NiCoFe3 (No. 160), (11-20)-oriented surface, 7.4 Å film | DFT (r2SCAN) (remark: not the ground state; doubtful: it includes the strain energy of another functional's geometry) | surface formation energy 2.2 J m-2
SrRu2O6 (P-31m), (10-11) surface, 6.8 Å film | HSEsol | conduction band minimum below the vacuum level 4.7 eV
AuMnO3 (No. 2), hydrogen substitutional on oxygen (next to 1 Au and 2 Mn), 1 in 18 | hybrid DFT (HSE06) (remark: not the ground state; doubtful: the result may have an error that comes from the set-up or the analysis) | average distance from the impurity site to the 3 nearest atoms 2.074 Å
Ta5Ru6Ni (Immm) | hybrid DFT (HSE06) | density of states within about 0.4 eV of the Fermi energy 0.420 states/eV per atom